DFT results

| formula | symmetry | functional | result |
|---|---|---|---|
| Al2 Pd9 Te1 | P4/mmm | DFT-r2SCAN | mean Bader basin volume V$_{Bader}$ of Pd 16.6 Å^3; mean Bader basin volume V$_{Bader}$ of Al 7.5 Å^3; mean Bader basin volume V$_{Bader}$ of Te 18.6 Å^3 |
| Ag1 Au1 Ca1 Pd1 | I$\bar{4}$m2 | DFT-r2SCAN | density of states at the Fermi energy including spin-orbit interaction 0.25 per eV per atom |
| C$_{15}$H$_{12}$N$_2$O | P$\bar{1}$ | DFT-HSE06 | theoretical smallest valence-to-conduction band separation at the same k-point 3.49 eV; theoretical electronic band gap E$_g$ with SOC included 3.49 eV |
| V6Au | R-3 | DFT-r2SCAN | theoretical band-gap energy 0.00 eV |